According to Stillinger-Weber (force field), Cd5S2SeTe2 (I-4m2) has a volume of 28.8 Å³ per atom.
At the HSE06+BSE level, β-BaHfO8P2 shows a binding energy of the lowest direct exciton of 1.057 eV and a refractive index at 589 nm with excitons of 1.791.